Simulation summary

With DFT (r2SCAN), we obtain for ZnBe2Se3 (space group Cc) an electronic permittivity by r2SCAN of 5.86. With DFT (r2SCAN), we obtain for monoclinic MnAgF5 (space group C2/c, monoclinic) a density of 4.41 g/cm³, an energy above competing phases of -6 meV/atom, a cohesive energy of 3.76 eV/atom and a states at Fermi level of 0.22 per eV per atom. With DFT (r2SCAN), we obtain for Nd3GdAl4O12 (space group Pm) (remark: 4f moments left out; the magnetic order is undecided) a net moment of 0.3 μB per atom. With DFT (r2SCAN), we obtain for La8Hf15NbIr16 (space group P-4m2) a shear modulus of 34 GPa and a Young's modulus of 95 GPa. Calculations on a neutral missing Cu atom (v_{Cu}) in sulvanite NbCu3Te4 (Cu-rich regime) with DFT (r2SCAN) yield a defect formation energy of 1.0 eV. With hybrid DFT (HSE06), we obtain for trigonal Nb2Ba4O9 (space group P321, trigonal) a calculated least direct gap of 5.33 eV, a calculated band gap with spin-orbit coupling of 5.25 eV, a density of 5.66 g/cm³ and an energy above competing phases of -43 meV/atom. Calculations on NaAgTe (space group F-43m) (no spin) with r²SCAN+rVV10 yield a density of 5.37 g/cm³ and a cohesive energy of 2.82 eV/atom. Calculations on YHf3N4 (space group P63/mmc) (species: N2) with DFT (r2SCAN) yield an energy to give off N2 of 6.93 eV per molecule and a mass that the first step gives off as N2 of 1.4 %. Calculations on PdTi15S32 (space group R3m) with DFT (r2SCAN) yield a shear modulus of 32 GPa and a Young's modulus of 79 GPa. Calculations on a neutral missing N atom (v_{N}) in cubic InY3N (space group Pm-3m, cubic) with DFT (r2SCAN) yield a change of the net moment by a vacancy of 0.00 μB. With r²SCAN+U, we obtain for a neutral missing O atom (v_{O}) in LTO NiLa2O4 an energy of a vacancy of the most electronegative element of 5.13 eV and a change of the net moment by a vacancy of 0.00 μB. Calculations on orthorhombic NiMnSi (space group Pnma, orthorhombic) with DFT (r2SCAN) yield a volume of 12 Å³ per atom. With r²SCAN+rVV10, we obtain for a (10-2)-oriented triclinic YAu3N20O56 surface (space group P-1, triclinic) an ionization potential of 7.8 eV. With HSE06+D3, we obtain for monoclinic HfTeSe4 (space group P2/m, monoclinic) a net moment of 0.0 μB per atom. Calculations on cubic ZnHg3S4 (space group P-43m, cubic) with evGW0 yield a calculated band gap of 1.0 eV. With DFT (r2SCAN), we obtain for rock salt silver fluoride a net moment of 0.0 μB per atom.